crystal & space group & system & method & result \\
\hline
NiAs-type PtSn & P63/mmc & (10-10) surface, sites: 1 & RPA, on RPBE's structures & RPA adsorption energy of H -0.10 eV; RPA adsorption energy of CO 0.01 eV; adsorption energy difference (H minus CO) in the random phase approximation -0.11 eV \\
Pb2WO5 & C2/m, no. 12 & - & r2SCAN & K0 35 GPa \\
InAl3P4 & P-43m, no. 215 & - & r2SCAN & volumetric mass density 3.05 g/cm³; formation energy ΔEcp relative to the most competing phases 12 meV/atom; cohesive energy per atom 3.98 eV per atom \\
TlY8Mn7O24 & P-1 & - & r2SCAN+U & largest atom-resolved magnetic moment 3.40 μ_B; net magnetization 0.70 T; FM stabilisation energy against the most favourable competing order 5 meV per magnetic atom \\